First-principles data

Within DFT-r2SCAN, Ta on the Ti sublattice at the (113) twin in C54 TiSi2 (solute loading 1.4 atoms nm⁻², a the shortest axis, c the longest) (remark: the solute's site lies off the boundary plane) is found to have a shortest Ta-Si distance of 2.50 Å, a shortest Ta-Ti distance of 3.15 Å, a Bader charge of the Ta solute of 0.86 e and an expansion normal to the boundary, relative to the clean one of 0.01 Å.